Calculated properties

Task: estimate the HSE06 result for AlNaSe₂ in C2/c, No. 15 ((001)-plane biaxial strain: -1.6%).
Answer: wavenumber of the lowest-lying optical phonon at the Brillouin zone centre (negative if imaginary) 60.25 cm^-1

Task: estimate the r2SCAN+rVV10 result for SnNiLuLi in F4̄3m, No. 216.
Answer: volume per atom 16.3 Å^3/atom

Task: estimate the PET-OMat-S (machine-learned potential) result for Ni3Co2Cu in P-3m1.
Answer: formation energy 0.14 eV per atom

Q: What does PBE0 give for ZnCaBaSb₂ in Cmc2₁, No. 36?
A: The calculated smallest valence-to-conduction band gap at the same k-point is 1.413 eV.

Q: What does GW (G0W0@HSE06) give for PtLi₂S₂ in Cmc2₁, No. 36?
A: The calculated energy gap is 2.49 eV.

Q: What does PBEsol give for Ag₃SrSi₂ in P6/mmm, No. 191?
A: The calculated energy gap is 0.00 eV.

Q: What does r2SCAN give for MgAu2Sn in P4/mmm?
A: The ρ_calc is 11.55 g cm⁻³, the mean NN distance is 2.953 Å, the unit-cell parameter a is 4.479 Å, the unit-cell parameter c is 3.849 Å and the average distance from the Au site to its 12 nearest neighbors is 3.024 Å.

Q: What does MS1 give for Ba2Sr2InGa3Al4 in I4mm (+3% shear strain between [110] and [001])?
A: The density of states within about 0.4 eV of the Fermi energy is 0.299 states/eV per atom.

Task: estimate the r2SCAN result for GaCdAsS in R3m, No. 160.
Answer: wavenumber of the lowest-lying optical phonon at the Brillouin zone centre (negative if imaginary) 52.09 cm^-1

Task: estimate the r2SCAN result for PdFe₂Pt in P4/mmm, No. 123.
Answer: ρ_calc 12.43 g cm⁻³, mean NN distance 2.677 Å, average bond length from Pd to its 12 closest atoms 2.693 Å and average bond length from Fe to its 12 closest atoms 2.693 Å

Q: What does HISS+SOC give for AlZr₃C₂N₂ in P3m1, No. 156 (same cell size and shape as Nb₃AlC₂N₂)?
A: The calculated energy gap is 0.00 eV.

Task: estimate the PBEsol result for SnMo₄PN₂ in P6̄m2, No. 187.
Answer: wavenumber of the lowest-lying optical phonon at the Brillouin zone centre (negative if imaginary) 76.52 cm^-1